Calculated properties

Crystal; Symmetry; Case; Method; Remark; Surface energy [J/m^2]
Cu6FeTiSe8; P-42m; (100) surface; r2SCAN; -; 0.49
IrZn4; I4/m; (110) slab; r2SCAN; -; 1.15
Ag7PbCr8Hf8S32; Fmm2; (001) surface; r2SCAN; -; 0.58
chalcopyrite cadmium tin phosphide; I-42d; (111) slab; r2SCAN+rVV10; may be polar; 0.93
La2PdCu3; Pmma; (101) slab; r2SCAN; -; 0.98
NaTaN2; I-42d; (101) surface; r2SCAN; may be polar; 1.80
AgHg2BSe4; I-42m; (110) slab; r2SCAN+rVV10; -; 0.36
SrMg2Sb2; P-3m1; (20-21) slab; r2SCAN+rVV10; -; 0.70
NaBrO2; P21/c; (011) surface; r2SCAN; -; 0.02
Y2Te2S; Fddd; (012) surface; r2SCAN+rVV10; -; 0.68
Sc5Rh2Al4; Pbam; (101) slab; r2SCAN; -; 1.66
Li3LaPt2; C2/m; (20-1) slab; r2SCAN; -; 0.67